DFT results

DFT-HSE06 run on an interstitial O2 molecule in amorphous InGaZnO4, at a site beside a void where it rests at charge 0 as a triplet O2 molecule, with O bonded to no metal, and O bonded to no metal (remark: a learned potential made the glass; not checked against measurements, and a related check on crystals missed; one site in one model) finished: transition level below conduction band (0/-2) = 0.60 eV, transition level below conduction band (0/-1) = 1.06 eV, transition level below conduction band (-1/-2) = 0.14 eV